Calculated properties

We ran HSE06 on Fr2PtCl6 (space group Fm-3m) and found that its calculated band gap is 3.4 eV.

When hexagonal Ba<sub>4</sub>Eu<sub>4</sub>Zn<sub>3</sub>PtO<sub>15</sub> (space group P6<sub>3</sub>mc, hexagonal) is calculated with r2SCAN, the net moment is 0.9 μB/atom.

When hexagonal K<sub>6</sub>MnSe<sub>4</sub> (space group P6<sub>3</sub>mc, hexagonal) is calculated with r²SCAN+rVV10, the nearest neighbours (Mn–Se) is 2.57 Å and the nearest neighbours (K–Se) is 3.21 Å.

When orthorhombic RbSeH·H<sub>2</sub>O (space group Cmc2<sub>1</sub>, orthorhombic) is calculated with r2SCAN, the r2SCAN gap without the coupling is 3.58 eV.